{"compound": "Ag4Sn", "space_group": "I4/m", "method": "r2SCAN+rVV10", "E_f [eV atom⁻¹]": 0.01}
{"compound": "SnBiAsS", "space_group": "R3m, no. 160", "method": "rev-vdW-DF2", "volume [Å^3/atom]": 26.5}
{"compound": "Ir2Pt6BeSi3", "space_group": "P-4m2, no. 115", "system": "(102) face", "method": "r2SCAN", "surface energy γ [J m-2]": 1.97}
{"compound": "IrTe3", "space_group": "P21/c", "system": "gap: HSE06, wavelength: 365, period: 100, width: 30, height: 150", "method": "Meep, on r2SCAN+rVV10 with the gap of HSE06", "wire-grid PER at 365 nm [dB]": 46.9, "365 nm transmittance as a wire-grid polarizer [%]": 61}
{"compound": "Sc2WB6", "space_group": "P6/mmm, no. 191", "method": "r2SCAN's bands fitted to HSE06's (with spin-orbit coupling)", "bandgap of the input band structure (HSE06 with spin-orbit coupling, negative if the bands overlap) [eV]": -1.13}
{"compound": "HfSnGeS4", "space_group": "Pnma, no. 62", "system": "(001) face", "method": "r2SCAN+rVV10", "ionization energy [eV]": 4.69}
{"compound": "Li4Sr3Ge2N6", "space_group": "C2/m", "system": "(201) surface", "method": "r2SCAN", "ionization energy [eV]": 2.96}
{"compound": "HfZrIr2Sb2", "space_group": "P-4m2, no. 115", "system": "(100) face", "method": "r2SCAN", "remark": "may be polar", "surface energy γ [J m-2]": 1.78}